{"compound": "dissociative electron capture by gaseous RuBr2(CO)3 to give RuBr(CO)3 + Br⁻", "method": "r2SCAN-D4//ωB97X-D3(BJ)", "remark": "not checked against measurements", "thermochemical onset at 0 K [eV]": -0.62}
{"compound": "TaCl3(OSiH3)⁻ + Cl dissociation channel of electron attachment to an isolated TaCl4(OSiH3) molecule", "method": "PBE0-D3(BJ)//ωB97X-D3(BJ)", "remark": "not checked against measurements", "thermochemical onset at 0 K [eV]": 2.32}
{"compound": "the gas-phase dissociative electron attachment e⁻ + GaMe(SH) → Ga(SH) + CH3⁻", "method": "B2GP-PLYP-D3(BJ)//ωB97X-D3(BJ)", "remark": "not checked against measurements", "thermochemical onset at 0 K [eV]": 1.17}
{"compound": "gas-phase dissociative ionization e⁻ + Ru(CO)4(NMe3) → Ru(CO)4 + NMe3⁺ + 2 e⁻", "method": "PBE0-D3(BJ)//ωB97X-D3(BJ)", "remark": "not checked against measurements", "thermochemical onset at 0 K [eV]": 8.58}
{"compound": "gas-phase ion-pair dissociation e⁻ + MoOCl4 → MoCl4⁺ + O⁻ + e⁻", "method": "B2GP-PLYP-D3(BJ)//ωB97X-D3(BJ)", "remark": "not checked against measurements", "thermochemical onset at 0 K [eV]": 12.30}
{"compound": "gas-phase dissociative attachment (e + AlH(PH3) → PH3 + AlH⁻)", "method": "B2GP-PLYP-D3(BJ)//ωB97X-D3(BJ)", "remark": "not checked against measurements", "thermochemical onset at 0 K [eV]": 0.13}
{"compound": "Zr(OH)2⁻ + O dissociation channel of electron attachment to an isolated ZrO(OH)2 molecule", "method": "CCSD(T)//ωB97X-D3(BJ)", "remark": "not checked against measurements", "thermochemical onset at 0 K [eV]": 6.87}
{"compound": "dissociative electron capture by gaseous SbClBr to give SbCl + Br⁻", "method": "ωB97M-V//ωB97X-D3(BJ)", "remark": "not checked against measurements", "thermochemical onset at 0 K [eV]": -0.62}
{"compound": "gas-phase dissociative ionization e⁻ + SnH2Me → SnHMe + H⁺ + 2 e⁻", "method": "CCSD(T)//ωB97X-D3(BJ)", "remark": "not checked against measurements", "thermochemical onset at 0 K [eV]": 15.58}
{"compound": "gas-phase dissociative electron attachment e⁻ + WO2(OH)(OtBu) → WO2(OH) + OtBu⁻", "method": "PBE0-D3(BJ)//ωB97X-D3(BJ)", "remark": "not checked against measurements", "thermochemical onset at 0 K [eV]": 3.09}
{"compound": "gas-phase ion-pair dissociation e⁻ + SiH2(OSiH3) → SiH(OSiH3)⁺ + H⁻ + e⁻", "method": "PBE0-D3(BJ)//ωB97X-D3(BJ)", "remark": "not checked against measurements", "thermochemical onset at 0 K [eV]": 10.16}
{"compound": "the gas-phase ion-pair formation e⁻ + MnF2 → MnF⁺ + F⁻ + e⁻", "method": "PBE0-D3(BJ)//ωB97X-D3(BJ)", "remark": "not checked against measurements", "thermochemical onset at 0 K [eV]": 10.25}